## Ca2Rh3P (space group R-3m)
linear response in PBEsol results
electron-phonon coupling strength: 0.53

## calcium titanium nitride CaTi2N3 (space group No. 71)
linear response in r²SCAN results
electron-phonon coupling strength: 0.38

## Pd-Pt compound PdPt3 (space group No. 221)
linear response in PBEsol results
electron-phonon coupling strength: 0.42

## Li-Hg-Pb compound Li2HgPb (space group No. 225)
linear response in PBEsol results
electron-phonon coupling strength: 0.81

## Ca2AgSi3 (space group Fmmm)
linear response in r²SCAN results
electron-phonon coupling strength: 0.14

## Li-Zn-Al compound Li2ZnAl (space group No. 216)
linear response in PBEsol results
electron-phonon coupling strength: 0.30

## Ba-Ga-Bi compound Ba5Ga5Bi (space group No. 187)
linear response in PBEsol results
electron-phonon coupling strength: 0.27

## strontium nickel antimonide SrNiSb (space group No. 109)
linear response in PBEsol results
electron-phonon coupling strength: 0.26

## Zr3Ru (space group P4/mmm)
linear response in PBEsol results
electron-phonon coupling strength: 0.53

## hafnium zirconium nitride HfZr2N3 (space group No. 166)
linear response in PBEsol results
electron-phonon coupling strength: 0.53

## orthorhombic copper monotelluride
linear response in PBEsol results
electron-phonon coupling strength: 0.53

## TaAs2S2 (space group No. 156)
linear response in PBEsol results
electron-phonon coupling strength: 0.74

## cubic YSn3
linear response in PBEsol results
electron-phonon coupling strength: 0.98

## Sr-La-Rh compound SrLaRh4 (space group No. 216)
linear response in r²SCAN results
electron-phonon coupling strength: 0.47

## NaAuSn (space group Pnma)
linear response in r²SCAN results
electron-phonon coupling strength: 0.34

## strontium iridium silicide SrIr2Si2 (space group No. 139)
linear response in PBEsol results
electron-phonon coupling strength: 0.22